First-principles data

Compound & Symmetry & Case & Theory & Remark & Result \\
\hline
InAl2N3 & - & slab model of the (11-20) surface, about 10 Å thick (on the ordered crystal's own axes), with Sc for the outermost In & PBE & - & IP 4.5 eV \\
beta-NaFeO2-type magnesium silicon nitride & - & (010) face, 16.2 Å film & PBE+D3(BJ) & doubtful: it includes the strain energy of another functional's geometry & specific surface energy 2.4 J m-2 \\
TaNb2P3 & Cc, no. 9 & (010) face, 14.1 Å film & WC & - & work function 3.9 eV \\
WMo & Cmmm, no. 65 & - & LDA & - & density of states within about 0.2 eV of the Fermi energy 0.566 states/eV per atom \\
TaVO5 & Pnma, no. 62 & neutral hydrogen interstitial, 28-atom cell & HSE06 & - & calculated max. energy gap near EF 3.190 eV; calculated ε(lowest unoccupied) − ε(highest occupied) 3.190 eV; M_tot per cell 1 μ_B; largest local magnetic moment (spin contribution) 0.380 μ_B \\
PbCdSSe & R3m, no. 160 & (11-20) face, 8.5 Å film & PBE0@PBE & - & IP 6.2 eV \\
SiGe & R-3m, no. 166 & - & LDA & - & calculated direct band gap 0.792 eV \\
TiTaC2 & R-3m, no. 166 & phosphorus-on-carbon substitution, 1 in 14 & PBEsol & - & a 3.128 Å; unit-cell parameter c 15.27 Å; average nearest-neighbor distance at the 6-coordinate dopant site 2.358 Å; volume change per atom 3.281 % \\